At the GLLB-SC level, Pb2HgZnS4 (space group P3m1) shows a calculated direct gap E_g,dir of 1.892 eV.
According to vdW-DF3-opt2, Na2HgSiS4 (space group I-42m) has a calculated direct gap E_g,dir of 1.606 eV.
According to GGA-PBEsol, ordered K0.75Na0.25Cl (space group Cmmm) has a calculated direct gap E_g,dir of 4.962 eV.
When SrCu2O2 (I41/amd) is measured, the band gap is 3.3 eV (tetragonal, direct). At the HSE level, SrCu2O2 (space group I41/amd) shows a calculated direct gap E_g,dir of 3.210 eV.
According to revTPSS, Na2CaHfTe4 (space group P2/m) (-2.4% biaxial strain in the (001) plane) (remark: doubtful: the gap is so narrow that the bands may be crossed or inverted) has a calculated direct gap E_g,dir of 0.094 eV.
According to r²SCAN, Ba2Cu3AgO4 (space group C2/m) (-1% strain applied along the [010] axis) has a calculated direct gap E_g,dir of 1.903 eV.
At the HSE level, NaCaLaBr6 (space group P3) (at the lattice parameters of NaSrLaBr6) shows a calculated direct gap E_g,dir of 5.133 eV.
At the TASK level, In5AlP3As3 (space group P3m1) shows a calculated direct gap E_g,dir of 1.442 eV.
According to HISS, Ag2P2O7 (space group C2/m) (+3.38% [001]/[010] shear strain) has a calculated direct gap E_g,dir of 0.764 eV, an energy relative to the unstrained structure of 2.076 meV per atom and a shearing stress of 1.550 GPa.
According to revPBE0, BeCd2S3 (space group I-4m2) has a calculated direct gap E_g,dir of 3.495 eV.
When ZnSe0.5Te0.5 (alloy, F-43m) at ambient pressure is measured, the band gap is 2.3 eV. According to DFT-LDA, Zn2SeTe (space group P3m1) (at 0.5 GPa) has a calculated direct gap E_g,dir of 0.301 eV.
At the HSE level, GaAl2P2As (space group P3m1) ((0001) plane strained biaxially by +2.25%) shows a calculated direct gap E_g,dir of 2.085 eV.
As measured, unstrained Sb2S3 (Pnma) has a smallest direct gap of 1.72 eV (single crystal, optical absorption). At the r2SCAN+D3(BJ) level, stibnite Sb2S3 ((001) plane strained biaxially by +4.5%) shows a calculated direct gap E_g,dir of 1.263 eV.
At the DD-RSH-CAM level, KY2NbO6 (space group R3) shows a calculated direct gap E_g,dir of 7.029 eV.
According to HSE, CuHg2InS4 (space group Cm) (at the lattice parameters of CuHg2InSe4) has a calculated direct gap E_g,dir of 0.438 eV.
At the HSE level, ordered FrBa0.5Sr0.5F3 (space group Fm-3m) ((111) plane strained biaxially by +2%) shows a calculated direct gap E_g,dir of 7.386 eV, an energy relative to the unstrained structure of 2.872 meV per atom and an average in-plane stress (σ_xx + σ_yy)/2 (tensile > 0) of 0.977 GPa.
According to r²SCAN, Li3PSe4 (space group I-42m) has a calculated direct gap E_g,dir of 2.334 eV.
At the HSE level, NaYSeTe (space group I212121) (+1.6% biaxial strain in the (001) plane, other dimensions held) shows a calculated direct gap E_g,dir of 3.214 eV.
At the SCAN0 level, ordered In0.75Al0.25N (space group Cm) shows a calculated direct gap E_g,dir of 2.036 eV.
According to evGW0@r2SCAN, B2AsSb (space group R3m) (on the lattice of B2PSb) has a calculated direct gap E_g,dir of 2.300 eV.
According to HSE03, AgScSe2 (space group R-3m) has a calculated direct gap E_g,dir of 2.041 eV.
According to HSE, Li2KI3 (space group P-4m2) (under 4 GPa pressure) has a calculated direct gap E_g,dir of 5.271 eV.
According to B1WC, ordered Mg0.5Cd0.5GeP1.5As0.5 (space group P1) has a calculated direct gap E_g,dir of 1.898 eV.
According to optPBE-vdW, GaAl2BN4 (space group Pm) has a calculated direct gap E_g,dir of 3.098 eV.